DFT results

DD-r²SCANH with spin-orbit coupling predicts that B1 Bi3 O9 Te1 (P6₃) (on the r2SCAN structure) has a calculated band gap E_g of 4.3 eV.